Fe-Pd-Ni compound Fe2Pd3Ni, thin (100)-oriented layer, about 12 Å thick ({112} on the underlying tetragonal axes), with Mn for the outermost Fe by hybrid DFT (HSE06) -> net magnetization 1.6 Bohr magnetons per atom
W-Rh-Ni compound WRhNi6 [I4/mmm], (100) face, 3.6 Å film by DFT-PBEsol -> net magnetization 0.1 Bohr magnetons per atom
SmBiO2Br2 [P4mm] by hybrid DFT (HSE06) -> net magnetization 0.8 Bohr magnetons per atom
nickel germanide (Ni5Ge) [C2/m], (100) face, 7.4 Å film by hybrid DFT (HSE06) (remark: doubtful: the run may have ended in a false, metastable or unconverged electronic or spin state) -> net magnetization 0.6 Bohr magnetons per atom
CoAlGe [P4/nmm] by optB86b-vdW -> net magnetization 0.1 Bohr magnetons per atom
full-Heusler TiMn2Al, (110) face, 6.2 Å film by DFT (r2SCAN) (remark: doubtful) -> net magnetization 1.3 Bohr magnetons per atom
manganese niobium sulfide (MnNb2S6) [C2/m] by r2SCAN+rVV10 (remark: not the ground state) -> net magnetization 0.3 Bohr magnetons per atom
Sc2Ni2In, (100) film, about 7 Å thick (on the ordered crystal's own axes), with Fe for the outermost Ni by vdW-DF2 -> net magnetization 0.4 Bohr magnetons per atom
RuCoNi2 [P-6m2], (11-20) surface, 3.8 Å film by hybrid DFT (HSE06) (remark: doubtful: the run may have ended in a false, metastable or unconverged electronic or spin state) -> net magnetization 1.5 Bohr magnetons per atom
Rh-Pt-Ni compound RhPtNi2 [P4mm], (110) face, 3.8 Å film by DFT (r2SCAN) -> net magnetization 0.9 Bohr magnetons per atom
Fe-Pd-Au compound FePd6Au5 [Cmmm], (010) face, 17.9 Å film by DFT-PBEsol -> net magnetization 0.4 Bohr magnetons per atom
W-Co compound WCo8 [I4/mmm], (001) face, 7.0 Å film by HSEsol -> net magnetization 1.5 Bohr magnetons per atom
Fe-Co-Ni-Pd compound Fe6Co6NiPd [Amm2] by BEEF-vdW -> net magnetization 1.9 Bohr magnetons per atom
FeCu2Al4 [R-3m], (0001) surface, 19.7 Å film by WC -> net magnetization 0.1 Bohr magnetons per atom
Ni2AsPO8 [Imm2] by DFT (LDA) -> net magnetization 0.2 Bohr magnetons per atom
rubidium nickel oxide (Rb3NiO2) [P42/mnm], (100) face, 6.2 Å film by DFT (r2SCAN) (remark: doubtful) -> net magnetization 0.3 Bohr magnetons per atom
silver chromium titanium selenide (Ag2Cr2TiSe6) [P-31m], (10-10) face, 16.3 Å film by hybrid DFT (HSE06) -> net magnetization 0.5 Bohr magnetons per atom
calcium ruthenium iridium oxide (Ca2RuIrO6) [C2/m] by r2SCAN+SOC -> net magnetization 0.2 Bohr magnetons per atom
Fe-Ni-Al compound Fe5NiAl6 [Cmmm], (010) face, 12.1 Å film by MS-PBEl -> net magnetization 0.5 Bohr magnetons per atom
MnFe2Co [P-6m2], (11-20) surface, 7.3 Å film by DFT (r2SCAN) -> net magnetization 2.9 Bohr magnetons per atom
gadolinium thallium selenide (GdTlSe2) [R-3m], (11-20) face, 6.2 Å film by hybrid DFT (HSE06) -> net magnetization 1.8 Bohr magnetons per atom
rubidium molybdenum bromide (RbMoBr6) [R-3m] by DFT (LDA) -> net magnetization 0.1 Bohr magnetons per atom
zirconium cobalt germanide (ZrCoGe) [P4/nmm], (001) face, 6.4 Å film by DFT-PBEsol -> net magnetization 0.3 Bohr magnetons per atom
lanthanum gallium antimonide (La6GaSb2), thin (10-10)-oriented layer, about 15 Å thick (on the ordered crystal's own axes), with Ce for the outermost La by DFT-PBEsol -> net magnetization 0.3 Bohr magnetons per atom